DFT results

- O at an interstitial site in a-InGaZnO4, charge -2, as an oxide ion, with O bonded to Zn at 1.90 Å, Ga at 1.91 Å, Ga at 1.97 Å: r2SCAN meta-GGA (remark: a learned potential made the glass) highest harmonic wavenumber of the defect's atoms, with the host held 608 cm-1, Bader charge of that O -1.31 e